Simulation summary

Within mBEEF, a 2D form of InBiS is found to have an ionization potential of 5.12 eV.
A neutral missing gallium atom (next to 1 As, 1 Ga and 2 P) in ordered GaP0.5As0.5 (space group P2_1/m, No. 11) (32-atom host supercell, chemical potentials taken from the elemental phases) was studied in GGA-PBEsol (remark: doubtful), where its formation enthalpy equals 2.46 eV.
The (10-10) surface plane of YbMgSn (space group P-62m, No. 189) (thickness t = 6.5 Å) was studied in GGA-PBEsol, where its theoretical E_gap equals 0.00 eV.
Oxygen on the sulfur site (4-fold site) in CaBiS2Br (space group C2/m, No. 12) (substituted fraction x = 1/12) was studied in OFR2 (remark: doubtful: it includes the strain energy of another functional's geometry), where its ΔE_sub equals -1.11 eV.
Within GGA-PBEsol, a neutral tellurium interstitial in Cd6Se5Te (space group Pmm2, No. 25) (24-atom host supercell, chemical potentials taken from the elemental phases) is found to have a formation enthalpy of 1.90 eV.
The (100) surface plane of MnFeCoNi (space group I-4m2, No. 119) (thickness t = 5.2 Å) was studied in GGA-PBEsol, where its average nearest-neighbor distance ⟨dNN⟩ equals 2.418 Å, its distance between the top and bottom atomic planes of the slab equals 3.965 Å and its minimum interatomic distance equals 2.375 Å.
Within GGA-PBEsol, manganese on the cadmium site (site 1 of 5) in Cd5HgS3Se3 (space group P3m1, No. 156) (substituted fraction x = 1/15) is found to have a cell spin magnetic moment of 5 μ_B and a largest single-site spin moment (m_max) of 4.164 μ_B.
Within HISS, the (101) surface plane of CdSe (cadmium(II) selenide) (space group P4_2/mnm, No. 136) (thickness t = 11.2 Å) is found to have a theoretical E_gap of 2.52 eV. In experiments on bulk CdSe (P63mc), the band gap is 1.7 eV (bulk).
Within HSE, Na5AgAs2 (space group C2/m, No. 12) is found to have a theoretical E_gap of 0.94 eV.
Within r²SCAN, a neutral missing bismuth atom in NaMnBi (space group P4/nmm, No. 129) (24 atoms per supercell) is found to have a theoretical highest occupied to lowest unoccupied eigenvalue gap of 0.000 eV.
Within PET-OMat-S (machine-learned potential), Co2FeGe (space group Pm-3m, No. 221) is found to have a G_VRH of 67.06 GPa, a Hill Young's modulus EH of 177.0 GPa, an elastic tensor component C11 of 221.4 GPa, an elastic tensor component C12 of 134.9 GPa, an elastic tensor component C44 of 90.00 GPa and a max. Γ phonon freq. (computed cell) of 276.3 1/cm.
HfMnPd6 (space group P4/mmm, No. 123) was studied in TM, where its density of states N(E) averaged over approximately EF ± 0.4 eV equals 0.707 states/eV per atom, its spin polarisation in the vicinity of the Fermi level equals 7.40 % and its largest single-site spin moment (m_max) equals 3.993 μ_B.
The (010) surface plane of RuNi5 (space group Pmmn, No. 59) (thickness t = 15.0 Å) was studied in r²SCAN, where its density of states N(E) averaged over approximately EF ± 0.2 eV equals 0.924 states/eV per atom, its spin polarisation in the vicinity of the Fermi level equals -52.16 % and its largest single-site spin moment (m_max) equals 1.554 μ_B.
Within DFT-LDA, the (110) surface plane of TiFe2In (space group P4/mmm, No. 123) (thickness t = 8.5 Å) (remark: doubtful: it includes the strain energy of another functional's geometry) is found to have a surface energy γ of 2.01 J/m2.
Within BLYP, the (100) surface plane of TiMnSb (space group P4/nmm, No. 129) (thickness t = 4.1 Å) is found to have a density of states N(E) averaged over approximately EF ± 0.2 eV of 1.099 states/eV per atom.
Hf2V3Rh (space group R-3m, No. 166) was studied in optB86b-vdW (remark: doubtful: the average over energy may be far from the value at the Fermi level itself, and can even change the other way), where its density of states N(E) averaged over approximately EF ± 0.4 eV equals 0.946 states/eV per atom.